First-principles data

With BLYP+D3(BJ)-ATM, we obtain for Li2SiTe4Zn (I-42m, tetragonal) a formation enthalpy of -0.54 eV per atom.
Calculations on MnRuTi2 (Fm-3m, cubic) with revTPSS yield an atomic volume of 13.5 A^3/atom.
Calculations on Ag2CdSe4Si (I-42m, tetragonal) (uniaxial strain ∥ [001]: -0.5%) with B3LYP+SOC yield a computed minimum direct band gap of 1.470 eV, a strain energy of 0.066 meV per atom and an applied uniaxial stress (σ > 0 for tension) of -0.160 GPa.
With MS2, we obtain for AlGaHgS3Se (P1, triclinic) a computed minimum direct band gap of 2.016 eV.
Calculations on Cd5SSe2Te2 (R3m, rhombohedral) with HSE06 hybrid DFT yield an atomic volume of 24.4 A^3/atom.
Calculations on CdAl4P4Te (R3m) (+1% uniaxial strain along [11-20]) with r2SCAN meta-GGA yield an atomic volume of 22.9 A^3/atom.
With DFT (PBEsol), we obtain for SrTiO3 (R-3) (+1.5% biaxial strain in the (10-10) plane) a low-frequency dielectric constant of 18.3. As measured, unstrained SrTiO3 (perovskite, Pm-3m) has a static permittivity of 300 (298 K).
With DFT (PBEsol), we obtain for CuIr3 (R-3m, rhombohedral) a calculated density of 19.61 g cm⁻³, an average nearest-neighbor distance ⟨dNN⟩ of 2.639 angstrom, a cell parameter a of 2.697 angstrom, a unit-cell parameter c of 25.82 angstrom and an average of the 12 shortest interatomic distances from the Cu site of 2.659 angstrom.